DFT results

formula; space group; case; functional; result
Al2Co4GeSi3; No. 8; P = 15 GPa; optPBE-vdW; DOS within ~0.2 eV of E_F 0.283 states/eV per atom
Co2Ni2Ru3; No. 166; -; r2SCAN; "DOS within ~0.2 eV of E_F 1.103 states/eV per atom; near-E_F spin polarization -45.13 %; maximum atom-resolved spin moment 1.902 μ_B"
niggliite (PtSn); -; -; LDA (VWN); "DOS within ~0.2 eV of E_F 0.369 states/eV per atom; mean Fermi velocity ⟨v_F⟩ 9.689 10⁵ m/s"
PtCu3; Pm-3m; -; r2SCAN; DOS within ~0.2 eV of E_F 0.427 states/eV per atom
F6NiRu; No. 149; -; AM05; "DOS within ~0.2 eV of E_F 0.596 states/eV per atom; near-E_F spin polarization -99.62 %; maximum atom-resolved spin moment 1.639 μ_B"
Al5PtTi4; No. 83; +1.2% uniaxial deformation along [001]; r2SCAN-L; "DOS within ~0.2 eV of E_F 0.585 states/eV per atom; energy relative to the unstrained structure 0.403 meV/atom; uniaxial stress (+ tensile, − compressive) 0.740 GPa"
Al6LuY; No. 123; -; r2SCAN; DOS within ~0.2 eV of E_F 0.309 states/eV per atom
CoNi2Ga; P4/mmm; -2% biaxial strain in the (001) plane; r2SCAN; "DOS within ~0.2 eV of E_F 0.556 states/eV per atom; mean Fermi velocity ⟨v_F⟩ 2.982 10⁵ m/s; near-E_F spin polarization -59.45 %; maximum atom-resolved spin moment 1.762 μ_B; energy relative to the unstrained structure 5.885 meV/atom; direction-averaged in-plane stress σ_ip (positive for tension) -4.542 GPa"
AgCu7; P2/m; -; PBEsol; DOS within ~0.2 eV of E_F 0.278 states/eV per atom
Ba2InO4; No. 139; -; r2SCAN; DOS within ~0.2 eV of E_F 1.020 states/eV per atom
Mo5Ta2Ti; No. 139; -; revTPSS; DOS within ~0.2 eV of E_F 0.784 states/eV per atom
B2TiV; No. 26; P = 10 GPa; BEEF-vdW; DOS within ~0.2 eV of E_F 0.429 states/eV per atom